Computed values

crystal & functional & remark & result \\
\hline
CH$_3$OH(a) → CH$_2$OH(a) + H(a) on the Mo(111) facet & optB88-vdW//rev-vdW-DF2 & the same calculation in rev-vdW-DF2 missed its lab check & activation barrier from the adsorbed reactant 0.88 eV; energy of the transition state relative to the gas-phase reactant -0.05 eV \\
surface reaction AlH(N(CH$_3$)$_3$)(ads) → AlH(ads) + N(CH$_3$)$_3$(ads) on Ru(0001) & r²SCAN+rVV10//rev-vdW-DF2 & the same calculation in rev-vdW-DF2 missed its lab check & activation barrier from the adsorbed reactant 1.41 eV \\